First-principles data

Sr$_4$N$_2$HBr [R$\bar{3}$m] by HSE06 -> computed band gap 2.89 eV
ZnCd$_2$Te$_3$ [Cmc2$_1$] by AM05 -> ΔE$_f$ -0.41 eV atom⁻¹
SrAu$_4$P$_2$ [R$\bar{3}$m] by r²SCAN -> mean atomic volume 20.0 Å3/atom
Ta$_2$CrIr [P4/mmm], at 16 GPa by MACE-MPA-0 (machine-learned potential) (remark: without LO-TO splitting) -> highest-frequency Γ mode without LO–TO splitting 222 cm-1
Ba$_2$PbV$_6$O$_{18}$ [C222] by GGA-PBEsol -> G$_{VRH}$ 21.21 GPa, Hill-averaged Young's modulus 56.55 GPa, highest phonon frequency at q = 0 for the cell used in the calculation 979.1 cm-1, ν$_H$ 0.333, polycrystalline longitudinal sound velocity 4.409 km/s, transverse wave speed c$_T$ in a polycrystalline solid 2.205 km/s
Nb$_2$VMn [Fm$\bar{3}$m] by HSE06 -> mean atomic volume 14.7 Å3/atom
KCP [Cc] by GGA-PBEsol -> orientationally averaged electronic relative permittivity ε$_r$,∞ 2.856, zero-frequency electronic refractive index (directional average) 1.690
MnCu$_4$In [F$\bar{4}$3m], +3% uniaxial strain along [110], other dimensions held by r²SCAN -> softest optical mode frequency at q = 0 (negative if unstable) 82.90 cm-1
SrCa$_2$LaRu [P4/mmm] by PET-OMat-S (machine-learned potential) -> ΔE$_f$ -0.04 eV atom⁻¹
Nb$_2$SeS$_3$ [Cm] by rVV10 -> mean atomic volume 20.9 Å3/atom
SrCu2O3 [Cmmm] by LDA -> mean atomic volume 12.6 Å3/atom
InAl$_2$AsSb$_2$ [P3m1], on the lattice of InGa2AsSb2 by GGA-PBEsol -> computed band gap 0.00 eV
Cu2CdVS2Se2 [Fmm2], on the lattice of Cu2CdSnS2Se2 by LDA -> density of states N(E) averaged over approximately E$_F$ ± 0.2 eV 0.419 states/eV per atom, spin polarization around the Fermi energy 98.53 %, maximum local spin moment 1.092 μB
WTiNb2C4 [Pmm2, No. 25] by r²SCAN -> mean atomic volume 11.1 Å3/atom
SrCaHf$_2$O$_6$ [Imm2] by GGA-PBEsol (remark: doubtful: two programs disagree under PBEsol) -> softest optical mode frequency at q = 0 (negative if unstable) 29.35 cm-1
BeZnTe$_2$ [Pmc2$_1$] by r²SCAN -> density ρ 5.363 g/cm3, mean distance to the closest neighbouring atom 2.502 Å, a-axis length 4.139 Å, lattice parameter b 7.201 Å, cell parameter along the c axis 6.847 Å, shortest Zn–X distance (X any atom) 2.627 Å
Pb$_5$Se$_4$Te [R$\bar{3}$m], at 8 GPa by HISS -> mean atomic volume 26.7 Å3/atom
Al$_4$NP$_2$Bi [Pmm2] by HSE06 -> mean atomic volume 19.4 Å3/atom
CoIrNi2Cu8 [I4/mmm] by LDA (remark: doubtful: it includes the strain energy of another functional's geometry) -> ΔE$_f$ 0.10 eV atom⁻¹
Fr$_2$Na$_3$Br$_5$ [C2/m] by GGA-PBEsol -> G$_{VRH}$ 7.32 GPa, Hill-averaged Young's modulus 19.04 GPa, ν$_H$ 0.301, polycrystalline longitudinal sound velocity 2.437 km/s, transverse wave speed c$_T$ in a polycrystalline solid 1.300 km/s, elastic Debye temperature θ$_D$ 132.1 K
LiSr$_2$PO [P4/mmm] by PBEsol+D3(BJ) -> mean atomic volume 19.3 Å3/atom
HfZrNbTe$_6$ [P3m1], -0.8% biaxial strain in the (0001) plane by rVV10 -> mean atomic volume 29.8 Å3/atom
ScTiCu$_4$Al$_2$ [P4/mmm] by PET-OMat-S (machine-learned potential) -> mean atomic volume 14.2 Å3/atom
MgCdO2 [R3m] by r²SCAN -> softest optical mode frequency at q = 0 (negative if unstable) 88.00 cm-1
V$_2$Ru$_3$Zn [P4/mmm] by r²SCAN -> density of states N(E) averaged over approximately E$_F$ ± 0.2 eV 0.625 states/eV per atom
AuCuIn4 [I422] by HSE06 -> computed band gap 0.00 eV
Be$_3$Cd$_5$S$_8$ [R3m] by PET-MAD-S 1.6 (machine-learned potential) -> elastic tensor component C$_{44}$ 18.22 GPa, ν$_H$ 0.356, polycrystalline longitudinal sound velocity 4.750 km/s, transverse wave speed c$_T$ in a polycrystalline solid 2.248 km/s, elastic Debye temperature θ$_D$ 273.0 K
CaNiAgSi$_2$ [F222] by AM05 -> mean atomic volume 16.7 Å3/atom
CaPb$_4$S$_5$ [Immm] by PET-OMAD-S (machine-learned potential) -> K$_0$ 55 GPa
LaScNi$_2$Al$_2$ [P$\bar{3}$m1] by MACE-MPA-0 (machine-learned potential) -> elastic tensor component C$_{44}$ 22.68 GPa, ν$_H$ 0.295
K2CdO2 [I4/mmm] by PET-OMat-S (machine-learned potential) -> softest optical mode frequency at q = 0 (negative if unstable) 79.60 cm-1, κ$_l$,avg (300 K) 1.932 W m-1 K-1, κ$_{lat}$ ⊥ c at 300 K 1.778 W m-1 K-1, κ$_L$,c(300 K) 2.242 W m-1 K-1, orientation-averaged phonon thermal conductivity at 300 K for isotopically pure material 1.946 W m-1 K-1
Al5Sb3As2 [Cm] by GGA-PBEsol (remark: without LO-TO splitting) -> highest-frequency Γ mode without LO–TO splitting 342 cm-1